Simulation summary

r2SCAN+rVV10 shifted to the HSE06 gap predicts that (C12H10O4N2)Cl2 (C2, no. 5) has a n (λ = 589 nm, E at 41° to a) of 1.67, a b-axis refractive index at 589 nm of 1.81 and a refractive index at 589 nm at 32° to the c axis of 1.98.
r2SCAN+U shifted to the HSE06 gap predicts that MnKCl2F (P4/mmm, no. 123) has a n_⊥c (λ = 589 nm) of 1.71 and a refractive index n in the crystallographic c direction at λ = 589 nm of 1.62.